Calculated properties

We ran DFT-r2SCAN on tetragonal CuAuZnGeS<sub>4</sub> (I-4) and found that its hole effective mass (harmonic mean over directions) is 0.348 m0 and its Γ-point frequency of the computational cell's topmost phonon branch is 350.5 cm^-1.
We ran DFT-PBEsol on tetragonal Rb<sub>2</sub>TaSI<sub>5</sub> (I4mm) and found that its hole effective mass (harmonic mean over directions) is 0.729 m0.
We ran r2SCAN+D3(BJ)-ATM on monoclinic BiGaO<sub>3</sub> (Cm) and found that its hole effective mass (harmonic mean over directions) is 0.921 m0.
We ran DFT-r2SCAN on monoclinic SrH<sub>2</sub>PbO<sub>2</sub>BrCl (Cm) (remark: doubtful) and found that its hole effective mass (harmonic mean over directions) is 2.458 m0.
We ran DFT (LDA) on trigonal Sr<sub>2</sub>SeI<sub>2</sub> (P-3m1) and found that its hole effective mass (harmonic mean over directions) is 0.551 m0, its shear modulus (VRH average) is 10.57 GPa, its VRH-averaged elastic modulus E is 27.20 GPa, its C<sub>11</sub> is 43.19 GPa and its C<sub>12</sub> is 14.11 GPa.
When tetragonal LiRuBr<sub>4</sub> (I-4) is calculated with DFT-PBEsol (remark: doubtful), the hole effective mass (harmonic mean over directions) is 1.973 m0.
We ran HLE16 on hexagonal CsY<sub>2</sub>TlS<sub>4</sub> (P-6m2) and found that its hole effective mass (harmonic mean over directions) is 1.192 m0.
We ran DFT-r2SCAN on monoclinic YSc<sub>2</sub>In<sub>3</sub>Te<sub>4</sub>S<sub>2</sub> (C2) and found that its hole effective mass (harmonic mean over directions) is 0.342 m0 and its Γ-point frequency of the computational cell's topmost phonon branch is 275.9 cm^-1.